First-principles data

DFT-PBE predicts that tetragonal PbTiO3 [P4mm] (+2% biaxial strain in the (001) plane, other dimensions held) has a hole mass (harmonic mean over directions) of 0.511 m_e.